formula  system  functional  remark  result
Ge (Fd-3m) with C on 1.85% of the Ge sites (8.1×10²⁰ cm⁻³)  periodic array of neutral dopants, at the undoped r2SCAN lattice, no spin-orbit coupling, conduction band edge taken at L  TASK on r²SCAN geometries  not checked against measurements; the doped cell is a semimetal  energy shift of the top of the valence band on doping, with the cores of the host atoms lined up -0.020 eV; spectral weight retained by the valence band edge 97 %; C contribution to the valence band maximum 1.2 %; CBM energy of the doped crystal relative to the pristine CBM, after alignment at the host cores -0.296 eV; Bloch spectral weight of the CB edge 65 %; C-projected weight of the conduction-band edge 7.4 %
W substituting for one Nb atom at a depth of 0.7 Å in Si-terminated NbSi2(10-12)  -  BEEF-vdW on rescaled rev-vdW-DF2 geometries  the same calculation in rev-vdW-DF2 missed its lab check on pure metals  E_sub (W replacing Nb, solid W and Nb as references) 0.58 eV; E_seg (vs. equivalent site 4.1 Å deep, negative when this site is preferred) -0.13 eV
Mo(110)-(2×1) with 0.5 ML of O in threefold hollow sites  surface Mo atom (bonded to 2 O and 10 Mo, and to O of the adsorbate; 1.1 Å below the adsorbate-free surface's top heavy atom) beside intact adsorbed iPrOH, coverage 0.89 per nm²  RPBE ΔSCF on r²SCAN+rVV10 geometries  -  binding energy of the Mo 3d5/2 photoemission line (zero at the Fermi level, calibrated using one measured line) 228.32 eV; molybdenum 3d5/2 core-electron binding energy shift (ΔCEBE) from the same level in the substrate 0.42 eV
amorphous In-Zn oxide (In:Zn = 1:1)  O atom (bonded to 1 In and 2 Zn; 3.92 Å from the defect) at interstitial H (charge +1; as a hydroxyl; nearest metals In at 2.5 Å, In at 2.7 Å, In at 2.7 Å, Zn at 2.8 Å and Zn at 2.9 Å)  HSE06 on r²SCAN geometries  such values missed their lab check; a learned potential made the glass; includes a lasting rearrangement of the glass  C_Q(¹⁷O) 4.61 MHz